First-principles data

According to r2SCAN, B1 YS (+2% uniaxial strain along [110], other dimensions held) has a bulk resistivity at room temperature of 30.6 μΩ-cm.